{"formula": "La,Ga-codoped t-Hf₀.₅Zr₀.₅O₂ (P42/nmc) with 6.25% La and 6.25% Ga on the cation sublattice and 3.12% of O sites vacant for charge compensation", "case": "stress-free, one quasi-random Hf14Zr14La2Ga2O62 cell", "xc": "r2SCAN meta-GGA", "remark": "the same calculation in r2SCAN+rVV10 missed its lab check; the tetragonal cell is distorted, and is tetragonal only on average; the cell is held, and may deform if free", "tr(ε^S)/3 (static, relative)": 33.2, "lowest principal static dielectric constant at constant strain": 25.5, "intermediate principal value of the clamped static dielectric tensor": 32.4, "maximum principal static dielectric constant, strain-clamped": 41.7}